Computed values

crystal, space group, system, experimental value, method, result
Mn3Co3Si2, "Im-3m, no. 229", -, -, DFT-PBE, net magnetic moment μ 0.00 Bohr magnetons per atom
ZnRhF6, "R-3, no. 148", -, -, DFT-r2SCAN, ρ_calc 4.79 g/cm^3; energy above the lowest-energy combination of other phases -46 meV atom⁻¹; E_coh 3.57 eV/atom
YAuSb2, "P4/nmm, no. 129", -, -, DFT-r2SCAN, K0 77 GPa
Mn5FeO8, I-4m2, -, -, DFT-r2SCAN, formation energy from the elements -1.99 eV/atom
ZnAsO2Br, "P1, no. 1", -, -, HSE06+D3, computed minimum direct energy gap 4.19 eV; ρ_calc 4.50 g/cm^3; energy above the lowest-energy combination of other phases 27 meV atom⁻¹
Y2Pt3Si, P-1, no spin, -, DFT-r2SCAN, formation energy from the elements -1.27 eV/atom
alpha-strontium orthophosphate, "R-3m, no. 166", -, -, DFT-PBE, net magnetic moment μ 0.00 Bohr magnetons per atom
BaPbLaFeO6, "P1, no. 1", -, -, DFT-HSE06, computed minimum direct energy gap 2.61 eV; ρ_calc 7.66 g/cm^3
Ca2Ni5B4, "C2/m, no. 12", -, -, DFT-r2SCAN, net magnetic moment μ 0.00 Bohr magnetons per atom
molybdenum trifluoride, "Fd-3m, no. 227", -, MoF3 (R-3c): density 4.64 g/cm³, r2SCAN+U, ρ_calc 3.01 g/cm^3; energy above the lowest-energy combination of other phases 28 meV atom⁻¹
MnPtO4, "I4_1md, no. 109", -, -, r2SCAN+U, V/N 10.1 Å³/atom
Ca2CrCl6, "C2, no. 5", -, -, r2SCAN+U, ρ_calc 1.78 g/cm^3; energy above the lowest-energy combination of other phases 24 meV atom⁻¹